First-principles data

| Formula | Space group | Case | Theory | Remark | Result | measured |
|---|---|---|---|---|---|---|
| (100)-oriented Ir2TaScCa surface | I-4m2 | 6.5 Å film | HSE12s | - | work function φ 3.73 eV | - |
| (100)-oriented TaHf2Ca3N6 surface | C2/m | 13.9 Å film | DFT-PBEsol | - | work function φ 2.03 eV | - |
| In2RhIr | P4/mmm | neutral point defect Rh_In, 32-atom cell | HSEsol | - | electronic density of states near the Fermi level (within about 0.4 eV) 0.365 states/eV per atom | - |
| (001)-oriented AgScSe2 surface | P212121 | 13.1 Å film | HSE12s | - | calculated band gap 1.83 eV | - |
| Ga4Pd3PtSr2 | P-4m2 | neutral point defect V_Pd (4-fold site), 30-atom cell, from the pure elements | TPSS | doubtful: it includes the strain energy of another functional's geometry | E_form 1.08 eV | - |
| 6H-RuBaO3 | P63/mmc | - | OFR2 | - | electronic density of states near the Fermi level (within about 0.4 eV) 0.664 states/eV per atom | - |
| Bi4SnSiO10 | Cm | - | evGW@r2SCAN | - | calculated band gap 3.90 eV | - |
| Zn4S2SeTe | P-4m2 | neutral point defect V_Se, 32-atom cell, from the pure elements | DFT (LDA) | doubtful: it includes the strain energy of another functional's geometry | E_form 4.05 eV | - |
| (110)-oriented AgPdY2 surface | P4/mmm | 5.0 Å film | DFT-PBEsol | - | electronic density of states near the Fermi level (within about 0.2 eV) 0.977 states/eV per atom | - |
| Al9Cu2Pt4 | P-1 | neutral point defect Al_Cu, 30-atom cell | DFT-r2SCAN | - | electronic density of states near the Fermi level (within about 0.4 eV) 0.210 states/eV per atom | - |
| SrCo2N2 | I4/mcm | neutral Co vacancy, 30-atom cell | DFT-r2SCAN | - | mean radial shift ⟨Δr⟩ of the defect's first neighbours (negative if inward) 0.208 angstrom; max. displacement of host atoms 0.272 angstrom | - |
| (0001)-oriented V surface | Im-3m | 10.6 Å film | DFT-HSE06 | - | calculated band gap 0.00 eV | bulk V (Im-3m): band gap 0 eV (a metal, no gap) |
| (0001)-oriented Pt6Y2P surface | R-3m | 17.0 Å film | HSE03 | doubtful: it includes the strain energy of another functional's geometry | E_surf 0.98 J/m2 | - |
| TiTaNbIr | F-43m | (110) surface, 8.9 Å film | SevenNet-0 (machine-learned potential) | - | E_surf 1.99 J/m2 | - |
| Ba3SiO | Imma | neutral point defect V_Ba (site 1 of 2), 30-atom cell, from the pure elements | DFT-r2SCAN | - | E_form 2.05 eV | - |
| (100)-oriented InAgGeO4 surface | I-4 | 10.8 Å film | DFT-r2SCAN | - | avg. NN distance rNN 1.867 angstrom; extent of the slab's atomic coordinates along the surface normal 10.31 angstrom; minimum nearest-neighbour distance 1.693 angstrom | - |
| (10-10)-oriented In3AgAu2Ca3 surface | P-62m | 13.7 Å film | DFT-PBEsol | doubtful | electronic density of states near the Fermi level (within about 0.2 eV) 0.495 states/eV per atom | - |
| YPSe4 | P-1 | nanosheet, 1 layer | HSE06+D3(BJ) | doubtful: it includes the strain energy of another functional's geometry | E_f -0.89 eV per atom | - |
| 4Hb-TaSe2 | P63/mmc | Re substituting for Ta (site 2 of 2), 1 in 12 | HSE06+D3(BJ) | - | electronic density of states near the Fermi level (within about 0.4 eV) 0.352 states/eV per atom | - |
| CaSnO3 | R-3 | Ag substituting for Sn, 1 in 6 | DFT-r2SCAN | - | M_tot per cell 1 Bohr magnetons; max. atomic spin moment ms 0.274 Bohr magnetons | - |
| AlBP2 | Pmn21 | point defect Zn_Al, 1 in 8 | DFT-PBEsol | - | ΔE_sub 0.61 eV | - |
| Ti2NbSb | P4/mmm | (110) surface, 12.2 Å film | DFT (LDA) | - | calculated band gap 0.00 eV | - |
| VSc2AsO8 | I-4m2 | - | DFT-PBEsol | - | calculated band gap 3.16 eV | - |
| AlAu3Pd | C2/m | neutral point defect Pd_Au (next to 1 Al, 7 Au and 4 Pd), 30-atom cell | r2SCAN+SOC | - | electronic density of states near the Fermi level (within about 0.4 eV) 0.308 states/eV per atom | - |
| Ti6ZrHfGe4 | Amm2 | - | BLYP | - | electronic density of states near the Fermi level (within about 0.4 eV) 1.067 states/eV per atom | - |
| NbSiSb | P4/nmm | - | r2SCAN+SOC | - | volume per atom 18.3 Å^3/atom | - |
| (110)-oriented Bi2Ni surface | Pa-3 | 9.2 Å film | DFT-HSE06 | - | electronic density of states near the Fermi level (within about 0.4 eV) 0.430 states/eV per atom | - |
| (11-20)-oriented Zr4CN3 surface | P-3m1 | 8.0 Å film | DFT-r2SCAN | - | work function φ 3.61 eV | - |
| (110)-oriented Mo8W2Ta surface | C2/m | 4.1 Å film | EV93 | - | work function φ 3.57 eV | - |
| (11-20)-oriented Pd2YSb surface | P63/mmc | 11.3 Å film | DFT-HSE06 | - | calculated band gap 0.00 eV | - |
| (010)-oriented Zr2Sc2O7 surface | C2/m | 13.3 Å film | optB88-vdW | - | electron affinity χ 3.03 eV | - |
| TiNi4Al5 | P4/mmm | - | DFT-PBEsol | - | lowest optical-branch frequency at the BZ center (negative for an imaginary mode) 94.73 1/cm | - |